DFT results

Q: What does PET-MAD-S 1.6 (machine-learned potential) give for Ga3NPSb (P3m1)?
A: The Voigt–Reuss–Hill shear modulus is 28.68 GPa, the Hill-averaged Young's modulus is 76.40 GPa, the elastic stiffness constant C<sub>11</sub> is 101.8 GPa, the elastic stiffness constant C<sub>12</sub> is 63.12 GPa, the elastic stiffness constant C<sub>13</sub> is 49.39 GPa and the elastic stiffness constant C<sub>33</sub> is 162.2 GPa.